GGA-PBEsol run on hexagonal Al6 Lu1 Th1 in P-6m2, (11-20) facet, 12.6 Å thick film finished: E_vac − EF = 3.87 eV
r2SCAN+rVV10 run on ε-Ag3Sn in Pmmn, (100) facet, 9.6 Å thick film (remark: doubtful) finished: E_vac − EF = 4.56 eV
PW91 run on hexagonal Pb1 Se2 Ta1 in P-6m2, (11-20) facet, 3.4 Å thick film finished: E_vac − EF = 4.48 eV
GGA-PBE run on Co1 Ga1, (110) thin film, thickness ~12 Å, Al replacing the outermost Ga atoms finished: E_vac − EF = 4.86 eV
DFT-LDA run on nickel monosilicide, (100) thin film, thickness ~8 Å, Al replacing the outermost Si atoms finished: E_vac − EF = 4.32 eV
GGA-PBE run on tetragonal niobium phosphide in I4_1md, (110) facet, 10.6 Å thick film finished: E_vac − EF = 3.70 eV
vdW-DF-cx run on tetragonal strontium disilicide in I4_1/amd, (110) facet, 4.6 Å thick film (remark: doubtful) finished: E_vac − EF = 2.65 eV
GGA-PBEsol run on orthorhombic Cu1 Na2 O2 in Immm, (010) facet, 9.1 Å thick film finished: E_vac − EF = 3.11 eV